Calculated properties

| compound | space group | method | remark | result |
|---|---|---|---|---|
| BaLaCoRuO6 | P21 | r2SCAN+U | - | average volume per atom 12.7 Å^3/atom |
| Tl2Re3Cl18 (-121) | P1 | r2SCAN+rVV10 | - | surface energy 0.15 J/m^2 |
| Ta4N | P-42_1m | DFT (r2SCAN) | - | average volume per atom 15.6 Å^3/atom |
| Zn4AsTeSeI | I-4 | SCAN | - | net spin moment 0.00 Bohr magnetons per atom |
| NaCrP2S6 (100) | Fdd2 | DFT (r2SCAN) | - | ionization potential (IP) 6.43 eV |
| LiMn7Se8 | Fm-3m | DFT (r2SCAN) | - | ρ 5.40 g cm⁻³; decomposition energy ΔEd (compound minus competing phases) 30 meV atom⁻¹; cohesive energy per atom 3.71 eV/atom; DOS(EF) 0.14 per eV per atom |
| MnGa2Si3 | P-4m2 | DFT (r2SCAN) | - | average volume per atom 17.6 Å^3/atom |
| Pd3Al2S6 | Im-3m | rev-vdW-DF2 | - | net spin moment 0.00 Bohr magnetons per atom |
| MoCo3Ni3 | P2_1/m | DFT (r2SCAN) | the magnetic order is undecided | maximum magnetic moment on an individual atom 2.00 μB; magnetization 0.82 T; magnitude of the spin polarisation of the Fermi-level density of states 28 %; E(lowest non-FM order) − E(FM) 0.0 meV per magnetic atom |
| HfMn7Co16Si8 | Fm-3m | DFT (r2SCAN) | - | net spin moment 1.16 Bohr magnetons per atom |
| ZnMnSe2 | Pmn2_1 | r2SCAN+rVV10 | - | maximum magnetic moment on an individual atom 4.23 μB; magnetization 0.00 T; E(lowest non-FM order) − E(FM) -88 meV per magnetic atom |
| Ag2NbSbO6 | C2 | DFT (r2SCAN) | - | formation energy -1.53 eV/atom |